DFT results

PBE run on HfSi2N4 [Cc] finished: average distance from the Hf site to its 4 nearest neighbors = 2.095 Å
PBEsol run on HfO4Si [P2] finished: average distance from the Hf site to its 4 nearest neighbors = 1.963 Å